Simulation summary

one-shot HSE06 on r²SCAN+rVV10 orbitals and geometries run on a free-standing (111) film of 2 cation layers cut from polar orthorhombic (Pca21) ZrO2, polar axis c, 1×2 cell, with 1 × (O²⁻ added on the positive face and O²⁻ taken off on the negative face) per 92 Å² cell, faces named by its polarization as cut (remark: not checked against measurements; the film left that phase as it relaxed, and what it became depends on the search) finished: surface excess energy per unit area relative to the parent crystal, averaged over both sides = 0.976 J m-2, relative energy ΔE referenced to monoclinic P21/c bulk = 759.0 meV per cation, ΔE per added surface charge pair vs. the bare slab (ΔE < 0 is favorable) = -1.785 eV
RPBE ΔSCF on r²SCAN+rVV10 geometries run on pristine Mo(110), surface Mo atom (bonded to H and 10 Mo; level with the adsorbate-free surface's top heavy atom; one of 2 alike) beside reacted H2 (split into 2 × H (on Mo)), coverage 0.89 per nm² (remark: other products may be lower) finished: Mo 3d5/2 core-level binding energy relative to E_F (calibrated against one experimental peak) = 227.69 eV, Mo 3d5/2 binding energy shift relative to the substrate peak = -0.21 eV
r²SCAN+rVV10 run on pristine Rh(111), surface Rh atom (bonded to 9 Rh, and to W of the adsorbate; level with the adsorbate-free surface's top heavy atom) beside reacted WCl6 (split into Cl5W (on Rh) and Cl (on Rh)), coverage 1.01 per nm² (remark: other products may be lower) finished: d_min(Rh–Rh) = 2.63 Å, largest bond length d(Rh–Rh) = 2.75 Å, interatomic distance of the Rh-W bond (substrate to adsorbate) = 2.41 Å
LAK on r²SCAN geometries run on non-crystalline InGaZnO4 formed by cooling at 3 kelvin per picosecond, O atom (bonded to 1 In, 1 Ga and 2 Zn; 3.17 Å from the defect) at interstitial H (charge -1; as a hydroxyl; nearest metals In at 2.5 Å, Zn at 2.6 Å, In at 2.6 Å, Ga at 2.8 Å and Zn at 2.8 Å) (remark: such values missed their lab check; a learned potential made the glass; it may ionize in a larger cell; metals trap two of the electrons, and in HSE06 such forms are almost never as stable as charge +1) finished: ¹⁷O NMR quadrupolar coupling parameter C_Q = 2.29 MHz